{"formula": "amorphous InGaZnO₄ with a low mass density of 5.24 g cm⁻³", "case": "In atom (neighbours O at 2.03, 2.08, 2.09, 2.17 and 2.36 Å; nearest metal Zn at 3.03 Å; 2.63 Å from the defect) at interstitial H (charge +1; as a hydroxyl; nearest metals Ga at 2.3 Å, Zn at 2.5 Å, In at 2.6 Å, Ga at 2.8 Å and Zn at 3.4 Å)", "xc": "r2SCAN", "remark": "not checked against measurements; a learned potential made the glass; includes a lasting rearrangement of the glass; without the cell's charged background, about 0.2 eV higher per unit of positive charge; with the core hole its sign may differ", "initial-state In 1s binding-energy shift (relative to its element's mean in the defect-free film) [eV]": 0.01, "initial-state In 1s binding-energy shift (relative to the same atom without the defect) [eV]": 0.34}
{"formula": "reaction Ti(CH3)2Cp2* → Ti(cyclo[CCHCHCHCH])(CH3)2(Cp)* + H* on Si-terminated C54-TiSi2(111) precovered with 17.6 Ti per nm²", "case": "cell cross-section 1.82 nm^2", "xc": "harmonic transition-state theory on RPBE//rev-vdW-DF2", "remark": "the program warned about an electronic state; it may split as it lands; the barrier may be too low, as DFT didn't follow the whole path; may be too fast, as any rise to the separated fragments isn't counted", "log10 of the forward rate constant in s⁻¹ (200 °C)": 12.8, "log10 of the forward rate constant in s⁻¹ (300 °C)": 12.9, "log10 of the forward rate constant in s⁻¹ (400 °C)": 13.0}
{"formula": "CoSi thermal ALD (Co(acac)3 → SiH₂Cl₂) on Co/Si-terminated CoSi(100)", "case": "doses: 10 Pa for 2 s then 100 Pa for 10 s, with 5 s purges, acac: acetylacetonate", "xc": "a mean-field microkinetic model on RPBE//rev-vdW-DF2 (worse than guessing on published processes)", "remark": "this model missed its lab check; the model has no sink for the precursor's carbon, so any that stays limits growth; some by-products' volatility is assumed; no growth of CoSi; that may be false, as this functional puts deposition too far uphill", "net Co growth per cycle (100 °C) [atoms/nm²]": 0.00, "net Si growth per cycle (100 °C) [atoms/nm²]": 0.00, "net Co growth per cycle (200 °C) [atoms/nm²]": 0.00, "net Si growth per cycle (200 °C) [atoms/nm²]": 0.00, "net Co growth per cycle (300 °C) [atoms/nm²]": 0.00, "net Si growth per cycle (300 °C) [atoms/nm²]": 0.00}
{"formula": "alpha-AlF₃", "sg": "R3̄c, #167", "case": "Ta substituting for Al (Ta_{Al})", "xc": "HSE06", "emission width at 300 K (electron capture at charge +2) [eV]": 0.90}
{"formula": "zinc-blende GaAs", "sg": "F-43m", "case": "interstitial Al, in the growth that favours it most, with chemical potentials relative to the elements of -0.34 eV for Al", "xc": "r²SCAN with HSE06 band edges", "remark": "a lower state may be missing; not checked against measurements", "formation energy with Fermi level at valence band top (charge +2) [eV]": 2.12}
{"formula": "In-Zn-O in the amorphous phase (In:Zn at. ratio 1:1)", "case": "O atom (neighbours Zn at 1.99 Å (which has 3 O), In at 2.08 Å (5 O), In at 2.11 Å (5 O), Zn at 2.42 Å (4 O); 2.39 Å from the defect) at an O vacancy (charge 0; the missing O was bonded to 1 In and 3 Zn; nearest metals Zn at 1.5 Å, Zn at 1.7 Å, Zn at 1.7 Å, Zn at 2.7 Å and In at 3.0 Å)", "xc": "r2SCAN", "remark": "such values missed their lab check; a learned potential made the glass; it may ionize in a larger cell; includes a lasting rearrangement of the glass", "quadrupole coupling C_Q of ¹⁷O [MHz]": 3.33, "field-gradient asymmetry η": 0.36}
{"formula": "CH₂CCH₂(ads) → CH₂CCH(ads) + H(ads) on the Mo(111) surface", "xc": "harmonic transition-state theory on RPBE//rev-vdW-DF2", "log10 of the forward rate constant in s⁻¹ (200 °C)": 8.8, "log10 of the forward rate constant in s⁻¹ (300 °C)": 9.5, "log10 of the forward rate constant in s⁻¹ (400 °C)": 10.0, "log10 of the backward rate constant in s⁻¹ (300 °C, per site at unit coverages)": 3.4, "log10 of the reaction probability per collision from the gas (300 °C)": 0.0}
{"formula": "Ir(111), with a quarter layer of O in fcc hollows (2×2)", "case": "F atom (bonded to Mo, and to Ir of the surface; one of 2 alike) of intact adsorbed MoF6, coverage 0.98 per nm²", "xc": "RPBE ΔSCF on r²SCAN+rVV10 geometries", "remark": "its lab check passed, but had no case like this; partly dissociated, with a bond stretched by over 18%; a bond of the surface opens", "core-level F 1s binding energy (from the Fermi level, calibrated to one measured line) [eV]": 682.86}
{"formula": "KAu4In2", "sg": "I4/mcm", "case": "r2SCAN structure", "xc": "r²SCAN + spin-orbit coupling", "mean Fermi velocity [×10⁵ m/s]": 9.24}
{"formula": "Si(CH₃)(OC(CH₃)(CHC(CH₃)(O))) adsorbed on the Ru(0001) surface", "xc": "r²SCAN+rVV10//rev-vdW-DF2", "remark": "the same calculation in rev-vdW-DF2 missed its lab check", "formation energy (against CH4(g), SiH4(g), H2O(g) and H2(g)) [eV]": 2.29}
{"formula": "α-cristobalite SiO2(101) with 4.9 single silanols per nm²", "case": "band of the Hf-N stretch of N bonded to two C and Hf (mixed with the rock of CH3 bonded to N; one mode per cell) at the reacting site after the step O-H* + HfCp(NMe2)3 → O-Hf(C5H5)(NMe2)2* + HNMe2, 1.6 nm² cell", "xc": "PBEsol", "remark": "the product may have lower forms", "mean length of the stretching bonds [Å]": 2.006}
{"formula": "SiC", "sg": "P63mc", "case": "interstitial Ni at the C core of the basal 30° Shockley partial, 4H polytype, Burgers vector 1/3⟨1-100⟩, line along ⟨11-20⟩, glide plane (0001), core structure: glide set, with its core atoms paired along the line, one defect per 12.3 Å of line", "xc": "r2SCAN", "remark": "not checked against measurements", "transition level above the bulk valence band (0/-1, at the core) [eV]": 1.78, "transition level above the bulk valence band (+1/0, in the bulk) [eV]": 0.23}
{"formula": "ZnO (P63mc) with Mo on 2.78% of the Zn sites (1.2×10²¹ cm⁻³)", "case": "periodic array of neutral dopants, at the undoped r2SCAN lattice, site symmetry 3m, no spin-orbit coupling", "xc": "r2SCAN", "remark": "the same calculation in HSE06 missed its lab check; the Fermi level is uncertain", "Fermi level above the valence band edge [eV]": 2.811, "rise of the absorption edge [eV]": 1.788}
{"formula": "interstitial H in amorphous In-Ga-Zn oxide (In:Ga:Zn = 1:1:2)", "case": "162-atom sample no. 3", "xc": "HISS", "remark": "a learned potential made the glass; the activation energy is too high, to judge by measurements; the highest saddle's energy is only estimated", "long-range migration barrier from the deepest site (charge +1) [eV]": 1.23}
{"formula": "Hf₀.₅Zr₀.₅O₂ with the monoclinic P21/c structure, Mg acceptors on 3.12% of the cation sublattice, O-site vacancies (1.56%) providing charge compensation", "case": "lattice-matched to the polar phase's (111) plane under 0% biaxial strain, own minimum-energy orientation, cation disorder from a single Zr₁₆Hf₁₅MgO₆₃ SQS", "xc": "r²SCAN+rVV10", "remark": "the monoclinic phase is strongly distorted", "mean Bader charge of Mg [e]": 1.77, "mean Bader charge of Hf [e]": 2.73, "mean Bader charge of Zr [e]": 2.69, "mean Bader charge of O [e]": -1.36}
{"formula": "substoichiometric polar Pca2_1 HfO₂ with uncompensated oxygen vacancies occupying 4.69% of the O sublattice", "case": "relaxed lattice, Hf₃₂O₆₁ simulation cell", "xc": "r²SCAN+rVV10", "mean Born effective charge of Hf [e]": 5.09, "mean Born effective charge of O [e]": -2.67}
{"formula": "wurtzite Al₀.₆₇Sc₀.₃₃N alloyed with In at 12.5% of the cation sites", "case": "zero stress, one Al₂₆Sc₁₆In₆N₄₈ SQS supercell, coherent switching path through the planar layered-hexagonal structure", "xc": "r2SCAN", "remark": "not checked against measurements", "switching barrier [meV per formula unit]": 120.8, "energy of the reversed state relative to the start, with the dopants left in place [meV per formula unit]": 6.4, "spontaneous polarization (half the charge switched along c) [μC/cm²]": 109.6}
{"formula": "gaseous Ru(CO)3(PMe3)", "case": "name: tricarbonyl(trimethylphosphine)ruthenium", "xc": "r²SCAN-D4//ωB97X-D3(BJ)", "remark": "not checked against measurements", "vertical ionization energy [eV]": 7.46, "adiabatic ionization energy [eV]": 6.71, "vertical electron affinity [eV]": 0.81, "adiabatic electron affinity [eV]": 1.40, "anion vertical detachment energy [eV]": 2.05}
{"formula": "ferromagnetic Ni(111) slab with one F-for-Ni substitution 2.0 Å below the surface", "xc": "RPBE on rescaled rev-vdW-DF2 geometries", "remark": "the same calculation in rev-vdW-DF2 missed its lab check on pure metals", "substitution energy (F taken from gaseous HF minus ½ H2, Ni returned to ferromagnetic solid Ni) [eV]": 3.13, "segregation energy (from the like site 4.0 Å deep, negative if this site is favored) [eV]": -0.14}
{"formula": "AlCu", "sg": "C2/m, #12", "case": "off-center F_Al, Al site, Wyckoff position 2d, β = 125°", "xc": "PBEsol + defect scattering theory", "remark": "not checked against measurements", "residual resistivity in the dilute limit (averaged over directions) [μΩ cm per at.%]": 17.5}
{"formula": "centrosymmetric orthorhombic (Pbcn) HfO₂ with Cd dopants on 3.12% of the metal sites and dopant-compensating vacancies on 1.56% of the O sites", "case": "zero stress, one Hf₃₁CdO₆₃ special quasirandom structure (SQS)", "xc": "r²SCAN+rVV10", "remark": "not checked against measurements", "shortest edge of the pseudocubic cell [Å]": 4.911, "middle edge of the pseudocubic cell [Å]": 5.212, "longest edge of the pseudocubic cell [Å]": 5.704}
{"formula": "ZrHfO₄", "sg": "Pc, #7", "case": "F-Al pair (F_{O}–Al_{Hf}), chemically ordered alloy, most stable configuration at every charge state", "xc": "DD-r²SCAN", "remark": "not checked against measurements", "relaxation volume (charge 0) [Å³]": -2.0, "slope of the formation energy with tensile biaxial strain in the (001) plane (charge 0) [meV/%]": 46, "slope of the formation energy with tensile strain under uniaxial stress along [100] (charge 0) [meV/%]": -23}
{"formula": "electron-induced heterolytic dissociation Ru(CO)₅ → Ru(CO)₄⁻ + CO⁺ in the gas phase", "xc": "ωB97M-V//ωB97X-D3(BJ)", "remark": "not checked against measurements; far from the other functionals", "thermochemical threshold energy at 0 K [eV]": 13.80}
{"formula": "diamond cubic Si", "sg": "Fd-3m", "case": "interstitial F next to interstitial O, in its lowest form at each charge", "xc": "r2SCAN", "lowest principal value of the elastic dipole (positive if it expands the crystal) (charge -1, Fermi level at the valence band top) [eV]": 2.6, "middle principal value of the elastic dipole (positive if it expands the crystal) (charge -1, Fermi level at the valence band top) [eV]": 5.0, "highest principal value of the elastic dipole (positive if it expands the crystal) (charge -1, Fermi level at the valence band top) [eV]": 18.5}
{"formula": "a-In–Ga–Zn–O with cation ratio In:Ga:Zn = 2:1:2", "case": "Ga atom (with a share of the trapped electrons; neighbours O at 1.85, 1.90 and 1.94 Å; nearest metal Ga at 2.54 Å; 1.61 Å from the defect) at an O vacancy (charge 0; the missing O was bonded to 1 In and 2 Ga; nearest metals Ga at 1.6 Å, Ga at 1.6 Å, In at 2.7 Å, Ga at 3.2 Å and Zn at 3.3 Å)", "xc": "HSE06 ΔSCF on r²SCAN geometries", "remark": "not checked against measurements; a learned potential made the glass", "core-level Ga 2p binding-energy shift (relative to its element's mean in the defect-free film) [eV]": -0.29}
{"formula": "SiCl₃CH₃ adsorbed on the (111) facet of NiSi₂ with Si as the terminating layer", "xc": "detailed balance with unit sticking on r²SCAN+rVV10//rev-vdW-DF2", "remark": "the same calculation in rev-vdW-DF2 missed its lab check on binding energies", "log10 of the desorption rate constant in s⁻¹ (200 °C)": 12.2, "log10 of the desorption rate constant in s⁻¹ (300 °C)": 12.7, "log10 of the desorption rate constant in s⁻¹ (400 °C)": 13.1}
{"formula": "β-Si₃N₄", "case": "native N interstitial (Nᵢ), spin state with total moment 1 μB for defect charge -2 and 0 μB for defect charge -3, metastable form of the defect at charge -2", "xc": "r2SCAN", "remark": "one charge is never the lowest (negative U); an unsure charge correction; this method missed its lab check", "transition level above valence band (-2/-3) [eV]": 1.48, "transition level below conduction band (-2/-3) [eV]": 3.50}
{"formula": "dissociative ionization of gaseous IrOF into IrO + F⁺ + 2 e⁻ by electron impact", "xc": "B2GP-PLYP-D3(BJ)//ωB97X-D3(BJ)", "remark": "not checked against measurements; a ground state's spin is unsure", "thermochemical threshold energy at 0 K [eV]": 22.72}
{"formula": "Pca2₁ HfO₂ with Al on 6.25% and Nb on 6.25% of the cation sites", "case": "stress-free, one Hf₂₈Al₂Nb₂O₆₄ SQS, homogeneous ferroelectric reversal, oxygen shifting across the cation planes via the Pbcm phase", "xc": "r2SCAN", "remark": "not checked against measurements", "switching barrier [meV per formula unit]": 168.8, "energy of the reversed state relative to the start, with the dopants left in place [meV per formula unit]": 2.4, "spontaneous polarization (half the charge switched along c) [μC/cm²]": 76.8}
{"formula": "short-circuited W(110)/HfO₂(001)/W(110) capacitor with a polar Pca2_1 film", "case": "6 cation layers thick, bcc W strained to match the film, single domain with abrupt interfaces, polarization relative to cubic fluorite", "xc": "r²SCAN+rVV10", "remark": "not checked against measurements; the film is so thin that its interfaces distort its middle", "out-of-plane polarization in the film's middle as a share of the bulk's [%]": 107}
{"formula": "wurtzite AlN", "sg": "P63mc", "case": "Pb on Al's site, charge -1", "xc": "HSE06", "on-site force constant of Pb (softest direction) [eV/Å²]": 15.9, "on-site force constant of Pb (intermediate direction) [eV/Å²]": 15.9, "on-site force constant of Pb (stiffest direction) [eV/Å²]": 16.0}
{"formula": "OH-covered wurtzite CoO(0001) (5.7 bridging OH/nm²) as a model for the native oxide on Co", "case": "reaction MoCl5 → MoCl4* + Cl* at a full inhibitor layer of acetic acid (bound by AcOH + OH* → C2H3O2* + H2O; 5.7 per nm²), less one molecule per cell,, simulation cell cross-section 1.40 nm²", "xc": "r²SCAN+rVV10", "remark": "not checked against measurements; from a constrained structure, not a true saddle; its electronic state is in doubt; the top may be a constrained point on the way into the layer", "transition-state energy (relative to the separated reactants) [eV]": -1.14, "shift of the transition-state energy by the inhibitor (inhibited less uninhibited surface, each at its best site) [eV]": 2.94}